{"formula": "atomically adsorbed bromine on the Si termination of tetragonal MoSi2(112) after preadsorption of 7.3 Si atoms per nm²", "case": "1.24 nm² cell", "xc": "optB88-vdW//rev-vdW-DF2", "remark": "the same calculation in rev-vdW-DF2 missed its lab check on clean surfaces; the surface itself rearranges; the layer rearranges into a lower form than its reference; the search may have missed a lower arrangement of the layer", "ΔE_ads (negative for stable adsorption) [eV]": -3.07, "E_ads − E_ads(clean surface), positive if weaker [eV]": 0.19}
{"formula": "butanal adsorbed on amorphous Si3N4 with 4.3 NH2 and 4.3 NH per nm²", "case": "coverage 0.86 per nm², intact", "xc": "ωB97M-V//r2SCAN+rVV10", "remark": "not checked against measurements; one small patch, and a learned potential made the glass; the surface is metastable, as it has a lower form; at best metastable, as a reacted form is lower in r2SCAN+rVV10", "binding energy to the surface (negative if bound) [eV]": -0.81}
{"formula": "Co(iPr-amd)2 adsorbed on Al/Co-terminated CoAl(110)", "case": "iPr-amd: N,N'-diisopropylacetamidinate", "xc": "RPBE//rev-vdW-DF2", "remark": "the same calculation in rev-vdW-DF2 missed its lab check; the program warned about an electronic state; may be bound too weakly, as this method favours another spin", "ΔE_ads (negative for stable adsorption) [eV]": 0.74, "formation energy relative to Co(s), CH4(g), NH3(g) and H2(g) [eV]": 19.18}
{"formula": "MeNHNH2 adsorbed on bare Cu(111)", "case": "coverage 1.14 per nm², intact", "xc": "rev-vdW-DF2", "remark": "the same calculation in r2SCAN+rVV10 missed its lab check", "binding energy to the surface (negative if bound) [eV]": -0.92}
{"formula": "N2 on θ = 0.5 ML O (threefold hollows, 2×1) on W(110)", "case": "coverage 0.88 per nm², intact", "xc": "r2SCAN+rVV10", "remark": "not checked against measurements", "binding energy to the surface (negative if bound) [eV]": -0.37}
{"formula": "AlMeCl2 adsorbed on a free monolayer of MoS2", "case": "coverage 0.72 per nm², intact", "xc": "RPBE-D3//r2SCAN+rVV10", "remark": "not checked against measurements; counts from the monomer, though the vapour can be largely dimers", "binding energy to the surface (negative if bound) [eV]": -0.69}
{"formula": "Al(C2H5)Cl2 adsorbed on Al/Ni-terminated NiAl(110)", "xc": "optB88-vdW//rev-vdW-DF2", "remark": "the same calculation in rev-vdW-DF2 missed its lab check", "ΔE_ads (negative for stable adsorption) [eV]": -1.70, "formation energy relative to Al(s), CH4(g), HCl(g) and H2(g) [eV]": -2.70}
{"formula": "adsorbed SiH3(NiPr2) on fluorinated monoclinic-phase HfO2(001) with a bridging F density of 7.6 nm⁻²", "case": "coverage 0.95 per nm², intact", "xc": "ωB97M-V//r2SCAN+rVV10", "remark": "not checked against measurements; one of several forms of this termination; the surface is metastable, as it has a lower form", "binding energy to the surface (negative if bound) [eV]": -1.02}